Calculations on S on Ge's site next to Si on Ge's site in diamond-cubic Ge (space group Fd-3m) (at the measured lattice, charge +1, spin 1/2, about Cs symmetry, nucleus: S with 1 Si at 2.26 Å and 2 Ge at 2.45 Å, part of the defect, 2.97 Å from the atom with the most spin) with HSE06 (remark: the isotropic part lacks core polarization) yield a smallest-magnitude principal value of the ³³S hyperfine tensor of 98.2 MHz, a ³³S HFC tensor principal component (intermediate in magnitude) of 98.5 MHz and a largest-magnitude principal value of the ³³S hyperfine tensor of 121 MHz.